Calculated properties

[DFT-PBEsol] ZrTiSi2 [Pmm2]: density of states within about 0.2 eV of the Fermi level = 0.533 states/eV per atom, mean Fermi velocity = 4.239 10⁵ m/s
[DFT-PBE] HfZrSi2 [P21/m], +0.5% biaxial strain in the (001) plane: volume = 17.6 Å³ per atom